Simulation summary

| formula | system | theory | remark | shift of the vacuum level by the adsorbate (relative to the adsorbate-free surface) [eV] |
|---|---|---|---|---|
| clean GaN(10-10) | intact adsorbed CoCp(CO)2, surface coverage 1.01 nm⁻² | r2SCAN on r2SCAN+rVV10 geometries | - | -0.78 |
| bare monoclinic HfO2(-111) | adsorbed product of the step Zr(NMe2)4 → Zr(NMe2)3* + NMe2*, coverage 0.76 per nm² | r2SCAN on r2SCAN+rVV10 geometries | the product may have lower forms | -0.83 |
| a-Al<sub>2</sub>O<sub>3</sub> functionalized with OH at 7.2 groups/nm² | reacted atomic N (turned into NH (with H from the slab, on O)), surface coverage 0.90 nm⁻² | r2SCAN on r2SCAN+rVV10 geometries | one small patch, and a learned potential made the glass; the surface is metastable, as it has a lower form; other products may be lower | -0.09 |